Calculated properties

| formula | system | theory | remark | result |
|---|---|---|---|---|
| amorphous indium gallium oxide with an atomic In:Ga ratio of 2:1 | O atom (of a hydroxyl; neighbours Ga at 1.96 Å (which has 5 O), Ga at 2.28 Å (5 O), In at 2.28 Å (6 O); H at 0.990 Å; 0.99 Å from the defect) at interstitial H (charge +1; as a hydroxyl; nearest metals Ga at 2.4 Å, In at 2.6 Å, Ga at 2.7 Å, In at 2.7 Å and Ga at 2.8 Å) | r2SCAN with a full core hole | such values missed their lab check; a learned potential made the glass | E_onset(with defect) − E_onset(without defect) for the same atom's O K-edge absorption 1.84 eV; O K-edge NEXAFS centroid shift referenced to the same atom without the defect 0.72 eV |
| amorphous In-Ga-Zn-O (In:Ga:Zn = 1:3:6) | O atom (neighbours Zn at 1.95 Å (which has 4 O), Zn at 1.96 Å (4 O), Zn at 2.01 Å (4 O), Zn at 2.11 Å (4 O); 2.0 Å from the defect) at an O vacancy (charge +2; the missing O was bonded to 1 Ga and 3 Zn; nearest metals Zn at 2.0 Å, Zn at 2.1 Å, Zn at 2.1 Å, Ga at 2.5 Å and Zn at 3.2 Å) | r2SCAN with a full core hole | such values missed their lab check; a learned potential made the glass | E_onset(with defect) − E_onset(without defect) for the same atom's O K-edge absorption 0.19 eV; O K-edge NEXAFS centroid shift referenced to the same atom without the defect -0.16 eV |
| amorphous InGaZnO4 | O atom (of a hydroxyl; neighbours In at 2.10 Å (which has 6 O), In at 2.14 Å (5 O); H at 0.995 Å; 1.0 Å from the defect) at interstitial H (charge +1; as a hydroxyl; nearest metals Zn at 2.6 Å, In at 2.6 Å, Ga at 2.6 Å, In at 2.7 Å and Zn at 2.8 Å) | r2SCAN with a full core hole | such values missed their lab check; a learned potential made the glass; includes a lasting rearrangement of the glass | E_onset(with defect) − E_onset(without defect) for the same atom's O K-edge absorption 1.20 eV; O K-edge NEXAFS centroid shift referenced to the same atom without the defect 1.03 eV |
| amorphous gallium zinc oxide with an atomic Ga:Zn ratio of 1:5 | O atom (neighbours Zn at 1.82 Å (which has 3 O), Zn at 1.98 Å (4 O), Zn at 2.03 Å (4 O), Zn at 2.03 Å (4 O); 3.03 Å from the defect) at an O vacancy (charge +2; the missing O was bonded to 5 Zn; nearest metals Zn at 2.3 Å, Zn at 2.3 Å, Zn at 2.4 Å, Zn at 2.6 Å and Zn at 2.7 Å) | LAK with a full core hole on r2SCAN geometries | such values missed their lab check; a learned potential made the glass; includes a lasting rearrangement of the glass | E_onset(with defect) − E_onset(without defect) for the same atom's O K-edge absorption 0.02 eV; O K-edge NEXAFS centroid shift referenced to the same atom without the defect 0.28 eV |
| amorphous indium zinc oxide with an atomic In:Zn ratio of 1:5 | O atom (of those within 4 Å) whose 1s level changes most at an O vacancy (charge 0) | LAK with a full core hole on r2SCAN geometries | such values missed their lab check; a learned potential made the glass; some sites may ionize in a larger cell; some sites include a lasting rearrangement of the glass | O K-edge XAS onset shift vs. the same atom without the defect (mean of 24 sites) -0.26 eV; shift in the O K-edge onset energy relative to the same atom in the defect-free structure, lowest value among 24 sites -1.03 eV; shift in the O K-edge onset energy relative to the same atom in the defect-free structure, highest value among 24 sites 0.45 eV; standard deviation (1σ) of the O K-edge absorption onset shift over 24 sites 0.33 eV; ΔE_onset at the O K absorption edge (same atom, with defect minus without), mean over the 9 sites with 1 In + 3 Zn coordination -0.28 eV; ΔE_onset(O K-edge), defect minus pristine at the same atom, mean of 8 sites bonded to 4 Zn -0.15 eV |
| amorphous gallium zinc oxide with an atomic Ga:Zn ratio of 2:1 | O atom (neighbours Ga at 1.93 Å (which has 4 O), Ga at 2.01 Å (4 O), Zn at 2.10 Å (4 O), Zn at 2.12 Å (4 O); 2.54 Å from the defect) at an O vacancy (charge +2; the missing O was bonded to 2 Ga and 1 Zn; nearest metals Ga at 2.0 Å, Ga at 2.4 Å, Zn at 2.9 Å, Ga at 3.0 Å and Zn at 3.7 Å) | LAK with a full core hole on r2SCAN geometries | such values missed their lab check; a learned potential made the glass; includes a lasting rearrangement of the glass | E_onset(with defect) − E_onset(without defect) for the same atom's O K-edge absorption 0.25 eV; O K-edge NEXAFS centroid shift referenced to the same atom without the defect -0.30 eV |
| amorphous gallium zinc oxide with an atomic Ga:Zn ratio of 1:2 | O atom (of a hydroxyl; neighbours Zn at 1.99 Å (which has 4 O), Zn at 2.01 Å (4 O), Zn at 2.03 Å (5 O); H at 0.985 Å; 0.99 Å from the defect) at interstitial H (charge +1; as a hydroxyl; nearest metals Zn at 2.4 Å, Zn at 2.4 Å, Zn at 2.4 Å, Ga at 2.6 Å and Zn at 2.8 Å) | r2SCAN with a full core hole | such values missed their lab check; a learned potential made the glass; includes a lasting rearrangement of the glass | E_onset(with defect) − E_onset(without defect) for the same atom's O K-edge absorption 1.71 eV; O K-edge NEXAFS centroid shift referenced to the same atom without the defect 1.17 eV |
| amorphous In-Zn oxide (In:Zn = 1:2) | O atom (of a hydroxyl; neighbours Zn at 1.96 Å (which has 5 O), Zn at 2.02 Å (4 O), Zn at 2.03 Å (4 O); H at 0.968 Å; 0.97 Å from the defect) at interstitial H (charge +1; as a hydroxyl; nearest metals Zn at 2.5 Å, Zn at 2.6 Å, Zn at 2.6 Å, Zn at 2.7 Å and Zn at 2.9 Å) | r2SCAN with half a core hole | such values missed their lab check; a learned potential made the glass | E_onset(with defect) − E_onset(without defect) for the same atom's O K-edge absorption 2.23 eV; O K-edge NEXAFS centroid shift referenced to the same atom without the defect 1.23 eV |
| amorphous indium zinc oxide with an atomic In:Zn ratio of 1:3 | O atom (neighbours Zn at 1.91 Å (which has 3 O), Zn at 1.98 Å (4 O), Zn at 2.10 Å (4 O), In at 2.36 Å (5 O); 2.61 Å from the defect) at an O vacancy (charge 0; the missing O was bonded to 2 In and 2 Zn; nearest metals Zn at 1.8 Å, In at 2.2 Å, In at 2.2 Å, Zn at 2.4 Å and Zn at 3.1 Å) | r2SCAN with a full core hole | such values missed their lab check; a learned potential made the glass; it may ionize in a larger cell | E_onset(with defect) − E_onset(without defect) for the same atom's O K-edge absorption -0.31 eV; O K-edge NEXAFS centroid shift referenced to the same atom without the defect -0.02 eV |
| amorphous Ga-Zn oxide (Ga:Zn = 5:1) | O atom (neighbours Ga at 1.91 Å (which has 5 O), Ga at 1.92 Å (5 O), Zn at 2.02 Å (5 O); 2.94 Å from the defect) at an O vacancy (charge 0; the missing O was bonded to 2 Ga and 2 Zn; nearest metals Ga at 1.5 Å, Ga at 1.7 Å, Zn at 2.5 Å, Zn at 2.6 Å and Ga at 3.3 Å) | r2SCAN with half a core hole | such values missed their lab check; a learned potential made the glass | E_onset(with defect) − E_onset(without defect) for the same atom's O K-edge absorption -0.81 eV; O K-edge NEXAFS centroid shift referenced to the same atom without the defect 0.03 eV |
| amorphous In-Ga-Zn-O (In:Ga:Zn = 1:1:2) | O atom (of a hydroxyl; neighbours Ga at 2.07 Å (which has 5 O), In at 2.12 Å (4 O); H at 0.979 Å; 0.98 Å from the defect) at interstitial H (charge +1; as a hydroxyl; nearest metals Ga at 2.5 Å, In at 2.6 Å, In at 2.7 Å, Ga at 2.9 Å and Zn at 3.0 Å) | LAK with a full core hole on r2SCAN geometries | such values missed their lab check; a learned potential made the glass | E_onset(with defect) − E_onset(without defect) for the same atom's O K-edge absorption 2.12 eV; O K-edge NEXAFS centroid shift referenced to the same atom without the defect 0.56 eV |
| amorphous In-Ga-Zn-O (In:Ga:Zn = 2:3:1) | O atom (neighbours Zn at 1.96 Å (which has 4 O), In at 2.06 Å (5 O), In at 2.10 Å (5 O); 2.63 Å from the defect) at an O vacancy (charge 0; the missing O was bonded to 2 Ga and 1 Zn; nearest metals Ga at 1.5 Å, Zn at 1.8 Å, In at 2.5 Å, Ga at 3.0 Å and Zn at 3.2 Å) | r2SCAN with a full core hole | such values missed their lab check; a learned potential made the glass | E_onset(with defect) − E_onset(without defect) for the same atom's O K-edge absorption -0.86 eV; O K-edge NEXAFS centroid shift referenced to the same atom without the defect -0.12 eV |
| amorphous In-Ga oxide (In:Ga = 1:5) | O atom (neighbours Ga at 1.84 Å (which has 4 O), Ga at 1.89 Å (4 O), Ga at 1.95 Å (5 O); 2.71 Å from the defect) at an O vacancy (charge 0; the missing O was bonded to 3 Ga; nearest metals Ga at 1.5 Å, Ga at 1.8 Å, Ga at 2.4 Å, Ga at 2.9 Å and In at 3.6 Å) | LAK with a full core hole on r2SCAN geometries | such values missed their lab check; a learned potential made the glass | E_onset(with defect) − E_onset(without defect) for the same atom's O K-edge absorption 0.11 eV; O K-edge NEXAFS centroid shift referenced to the same atom without the defect -0.23 eV |
| amorphous indium gallium oxide with an atomic In:Ga ratio of 3:1 | O atom (neighbours In at 2.10 Å (which has 5 O), In at 2.14 Å (5 O), In at 2.18 Å (5 O); 2.86 Å from the defect) at an O vacancy (charge +2; the missing O was bonded to 4 In; nearest metals In at 2.2 Å, In at 2.4 Å, In at 2.7 Å, In at 2.7 Å and In at 3.3 Å) | LAK with a full core hole on r2SCAN geometries | such values missed their lab check; a learned potential made the glass; includes a lasting rearrangement of the glass | E_onset(with defect) − E_onset(without defect) for the same atom's O K-edge absorption -0.80 eV; O K-edge NEXAFS centroid shift referenced to the same atom without the defect 0.03 eV |
| amorphous In-Ga-Zn-O (In:Ga:Zn = 2:1:3) | O atom (neighbours In at 2.16 Å (which has 6 O), In at 2.17 Å (6 O), In at 2.19 Å (5 O), In at 2.20 Å (5 O); 2.98 Å from the defect) at an O vacancy (charge +2; the missing O was bonded to 2 In and 2 Zn; nearest metals In at 2.3 Å, In at 2.6 Å, Zn at 2.7 Å, Zn at 3.0 Å and Zn at 3.1 Å) | r2SCAN with half a core hole | such values missed their lab check; a learned potential made the glass | E_onset(with defect) − E_onset(without defect) for the same atom's O K-edge absorption -0.25 eV; O K-edge NEXAFS centroid shift referenced to the same atom without the defect -0.09 eV |